Simulation summary

TiRaO3 (space group Amm2)
functional: r²SCAN with independent particles and HSE06's gap, at 589 nm
birefringence Δn at 589 nm for a photon energy below the direct gap: 0.110
index of refraction at λ = 589 nm (if hν is below the direct bandgap): 2.22

Ir3Ni8 (space group C2/m)
functional: r2SCAN
remark: the magnetic order is undecided
maximum atomic magnetic moment μ_max: 0.89 Bohr magnetons
saturation magnetization: 0.62 T
magnitude of the spin polarisation of the Fermi-level density of states: 34 %
energy gain of the FM state over the most stable alternative spin configuration: 1 meV per magnetic atom

La3InTe6 (space group P21/m)
functional: r²SCAN+rVV10
mass per unit volume: 6.34 g/cm3
E_compound − E_competing phases: 64 meV per atom
cohesive energy (E_coh): 4.50 eV per atom

Rh5TaTi6(111) slab (space group P4/mmm)
functional: r2SCAN
surface energy σ: 2.01 J m⁻²

TlAs (space group F-43m)
functional: r2SCAN
formation enthalpy: 0.06 eV per atom

CuLaAsO (space group P4/nmm)
functional: Boltzmann equation in r²SCAN
remark: without scattering by electrons; metallic, and in good metals electrons carry most of the heat; the lattice part leaves out scattering by electrons, so may be too high
κL anisotropy (max/min) at 300 K from the r²SCAN phonon BTE: 3.71
lowest principal lattice thermal conductivity at 300 K from the phonon Boltzmann equation with r2SCAN force constants: 1.37 W/m-K
average lattice thermal conductivity at 300 K from the Boltzmann transport equation with r2SCAN: 3.85 W/m-K

PdAsSe (space group P213)
functional: PBEsol
theoretical E_gap: 0.00 eV

Ta3LuO9 (space group P21/m), temperature: 300
functional: Boltzmann equation in the hybrid HSE06
average κL at 300 K (HSE06, BTE): 5.02 W/m-K
smallest eigenvalue of κ_lat (HSE06, phonon BTE, T = 300 K): 4.04 W/m-K
ratio of largest to smallest principal lattice thermal conductivity at 300 K from the phonon Boltzmann equation at the HSE06 level: 1.69
phonon ⟨Γ/ω⟩ at 300 K (HSE06, BTE): 2.40 %
fractional contribution of the wave-like channel to κph at T = 300 K (BTE, HSE06 force constants): 12.00 %